According to transition-state theory on ωB97M-V//r2SCAN+rVV10, the reaction O-H* + Cu(dmap)2 → O-Cu(dmap)* + Hdmap (Cu(dmap)2 = bis(1-dimethylamino-2-propoxo)copper) on amorphous SiO2 with 4.1 OH per nm² (1.45 nm² cell, gas at 10 Pa) (remark: not checked against measurements; one patch of a glass that a learned potential made; the slab has a lower form) has an Arrhenius activation energy of the gaseous product's desorption step, 250 °C of 1.12 eV and a log10 of the desorption rate constant of the gaseous product in s⁻¹ at 250 °C of 8.3.